With r2SCAN+D3(BJ)-ATM, we obtain for a Vac_{C}⁰ center (next to 3 Nb and 3 Y) in yttrium niobium carbide (Y₂Nb₂C₃) [P-1] (vs. pure elements, 35 atoms/cell) (remark: doubtful: it includes the strain energy of another functional's geometry) a defect formation energy of 2.3 eV.
With rigid-ion Morse (force field), we obtain for LiFeSn2O6 [C2/c] (remark: not the ground state) a lowest q = 0 optical phonon frequency ν_opt (minus sign if imaginary) of 69.84 cm⁻¹.
With DFT (PBEsol), we obtain for PtAu7 [Fm-3m] a density of electronic states g(E) within roughly 0.4 eV on either side of the Fermi level of 0.288 states/eV per atom.
Calculations on the (010) surface of LiMnF4 [P21/c] (7.0 Å film) with LDA+U yield a largest local spin magnetic moment μ_spin of 3.750 μB.
With r2SCAN+rVV10, we obtain for a sheet of Ge2ZrF8 [C2/m] (1 layer) an E_form of -3.0 eV per atom.
Calculations on yttrium platinum telluride (Y₂PtTe) [R3m] with PET-OMAD-S (machine-learned potential) yield a polycrystalline shear modulus in the Voigt-Reuss-Hill approximation of 31.49 GPa, an isotropic Young's modulus in the Voigt–Reuss–Hill (VRH) scheme of 82.13 GPa, a single-crystal elastic constant C11 of 97.89 GPa, a single-crystal elastic constant C12 of 45.78 GPa, a single-crystal elastic constant C13 of 55.96 GPa and a single-crystal elastic constant C33 of 125.5 GPa.
With r2SCAN meta-GGA, we obtain for a Vac_{Sc}⁰ center in scandium indium sulfide (ScIn₂S₄) [Imma] (vs. pure elements, 28 atoms/cell) a defect formation energy of 3.3 eV.
Calculations on CoZn₃Te₄O₁₂ [P-1] with r2SCAN+rVV10 yield an average volume per atom of 12 Å³/atom.
Calculations on the (001) surface of Pb2SeTe [P4/nmm] (12.6 Å film) with r2SCAN meta-GGA yield a CBM depth below vacuum of 3.7 eV.
With r2SCAN meta-GGA, we obtain for a (11-20)-oriented surface of magnesium cadmium mercury telluride (MgCdHg₂Te₄) [R3m] (thickness t = 4.6 Å) a CBM depth below vacuum of 3.4 eV.
Calculations on Y₆P₅As [C2/m] with HSE12s yield a density of electronic states g(E) within roughly 0.4 eV on either side of the Fermi level of 0.057 states/eV per atom.
Calculations on Hf2Zr16Zn3N3 [P-1] (far pair) with HSE06 hybrid DFT (remark: doubtful: it includes the strain energy of another functional's geometry) yield a pair association energy (negative favors association) of 0.009 eV.
Calculations on a Vac_{Pt}⁰ center (next to 4 Al, 4 Mn and 4 Ti) in Al₂PdPt₂MnTi₂ [P-4m2] (32 atoms per supercell) with HISS yield a density of electronic states g(E) within roughly 0.4 eV on either side of the Fermi level of 0.305 states/eV per atom.
With DFT (PBEsol), we obtain for NbPd7 [I4/mmm] an average volume per atom of 15 Å³/atom.
With r2SCAN meta-GGA, we obtain for a Hg_{Zn} center (site 2 of 6) in cadmium zinc sulfide (CdZn₆S₇) [R3m] (substitution level 1/18) a cell length a of 3.868 Å, a lattice parameter c of 66.78 Å, a mean distance between the dopant and its 4 nearest neighbours of 2.533 Å and a relative change in volume per atom of 1.367 %.
With SevenNet-l3i5 (machine-learned potential), we obtain for intermetallic Co₄Pd₂PtMn₂ [C2/m] an E_form of 0.0 eV per atom.
Calculations on magnesium palladium antimonide (MgPd₁₄Sb) [P4/mmm] with vdW-DF-cx yield a density of electronic states g(E) within roughly 0.4 eV on either side of the Fermi level of 1.172 states/eV per atom.
Calculations on a Ti_{Nb} center (site 2 of 2) in intermetallic NbRh [Pmma] (substitution level 1/12) with DFT-LDA (remark: doubtful: the cells may differ in a second way, such as a distortion that only some of them made, so their differences needn't come from the stated change) yield a density of electronic states g(E) within roughly 0.4 eV on either side of the Fermi level of 0.750 states/eV per atom.
With vdW-DF-C09, we obtain for Ga substituting for Sn in SnGe3 [I-42d] (1 in 8) (remark: doubtful: it includes the strain energy of another functional's geometry) an energy of substitution of 0.0 eV.
Calculations on a (110)-oriented surface of cesium rubidium gallium fluoride (Cs₂RbGaF₆) [Fm-3m] (thickness t = 9.7 Å) with r2SCAN meta-GGA yield a CBM depth below vacuum of 1.3 eV.
Calculations on a Cs_{Ba} center in RuLaMgBaO₆ [I-4] (substitution level 1/4) with vdW-DF2 (remark: not the ground state) yield a theoretical width of the largest electronic gap close to E_F of 0.215 eV and a theoretical energy separation between the highest filled and lowest empty states of 0.000 eV.
With r2SCAN meta-GGA, we obtain for the (100) surface of Hf2Zr2Nb3N7 [C2/m] (9.9 Å film) a surface energy γ of 2.1 J m⁻².
With r2SCAN meta-GGA, we obtain for the (100) surface of CrRu3 [Imm2] (5.3 Å film) a mean nearest-neighbor separation of 2.422 Å.
With BEEF-vdW, we obtain for uranium nickel arsenide (UNi₂As₂) [P4/nmm] a net spin moment of 0.5 μB/atom.
Calculations on a Vac_{Mo}⁰ center (site 1 of 2) in intermetallic Ta₃Mo₂ [P4/mmm] (40 atoms per supercell) with r2SCAN+D3(BJ) yield a density of electronic states g(E) within roughly 0.4 eV on either side of the Fermi level of 0.881 states/eV per atom.
Calculations on a (100)-oriented surface of intermetallic Ti₂TaNi₂Al₅ [P4/mbm] (thickness t = 4.3 Å) with DFT (PBEsol) yield a density of electronic states g(E) within roughly 0.2 eV on either side of the Fermi level of 0.903 states/eV per atom.
With optB88-vdW, we obtain for Pd₄La₂Ge₃As [P4mm] a density of electronic states g(E) within roughly 0.4 eV on either side of the Fermi level of 0.490 states/eV per atom.
With r2SCAN+SOC, we obtain for iridium indium selenide (Ir₄InSe₈) [I-4m2] a density of electronic states g(E) within roughly 0.4 eV on either side of the Fermi level of 0.443 states/eV per atom.
Calculations on the (001) surface of ZrCo4Ge6 [I-42m] (12.8 Å film) with HSE06 hybrid DFT (remark: doubtful: it includes the strain energy of another functional's geometry) yield a surface energy γ of 1.4 J m⁻².
With DFT (PBEsol), we obtain for a slab cut parallel to the (110) plane of intermetallic ThIrBi (≈7 Å thick, Th → La substitution at the outermost Th sites) a density of electronic states g(E) within roughly 0.2 eV on either side of the Fermi level of 0.851 states/eV per atom.
Calculations on a Ni_{Rh} center in intermetallic TaRhCo₂ [P4/mmm] (25% Ni-doped) with r2SCAN meta-GGA yield a cell length a of 3.705 Å, a lattice parameter c of 3.633 Å, a mean distance between the dopant and its 12 nearest neighbours of 2.575 Å and a relative change in volume per atom of -1.706 %.
With PBEsol+U, we obtain for a Ti_{Ga} center in chalcopyrite copper gallium sulfide (25% Ti-doped) a total spin moment m_s of the cell of 1 μB and a largest local spin magnetic moment μ_spin of 0.776 μB.